First-principles data

| Compound | Symmetry | Case | Method | Result |
|---|---|---|---|---|
| CoFeNi4 | C2/m, monoclinic | - | PBEsol+SOC | average DOS within approximately ±0.2 eV of the Fermi level 0.885 states/eV per atom; largest single-site spin moment (m_max) 2.654 Bohr magnetons; magnitude of the largest atomic orbital magnetic moment 0.072 Bohr magnetons |
| Pd7Ta | C2/m, monoclinic | - | WC | average DOS within approximately ±0.2 eV of the Fermi level 0.673 states/eV per atom |
| Ga2LaSb | P4/mmm, tetragonal | - | DFT-HSE06 | average DOS within approximately ±0.2 eV of the Fermi level 0.291 states/eV per atom |
| Co4PdPt3 | P4mm, tetragonal | spins ferromagnetic | PBEsol+SOC | average DOS within approximately ±0.2 eV of the Fermi level 1.029 states/eV per atom; largest single-site spin moment (m_max) 1.839 Bohr magnetons; magnitude of the largest atomic orbital magnetic moment 0.078 Bohr magnetons |
| Fe5Si | P-3m1, trigonal | -0.5% biaxial strain in the (0001) plane | DFT (LDA) | average DOS within approximately ±0.2 eV of the Fermi level 1.065 states/eV per atom; spin polarisation near the Fermi level 21.55 %; largest single-site spin moment (m_max) 2.256 Bohr magnetons |
| FeCo2Rh | I4/mmm | - | DFT-r2SCAN | average DOS within approximately ±0.2 eV of the Fermi level 0.690 states/eV per atom; average Fermi velocity 4.192 10⁵ m/s; spin polarisation near the Fermi level -62.59 %; largest single-site spin moment (m_max) 3.133 Bohr magnetons |
| Co3Ni2 | P4/mmm, tetragonal | +2.25% biaxial strain in the (110) plane, other dimensions held | DFT-r2SCAN | average DOS within approximately ±0.2 eV of the Fermi level 0.770 states/eV per atom; spin polarisation near the Fermi level -63.15 %; largest single-site spin moment (m_max) 1.977 Bohr magnetons |
| Co3NiPt | R3m, rhombohedral | +1.5% uniaxial strain along [010], other dimensions held | DFT-r2SCAN | average DOS within approximately ±0.2 eV of the Fermi level 0.963 states/eV per atom; spin polarisation near the Fermi level -71.12 %; largest single-site spin moment (m_max) 1.973 Bohr magnetons |